Simulation summary

- ScGd2C2I [P-3m1]: r²SCAN E_form -0.74 eV per atom
- potassium gold zirconium telluride (K2Au2ZrTe4) [C2]: r2SCAN+rVV10 E_form -0.68 eV per atom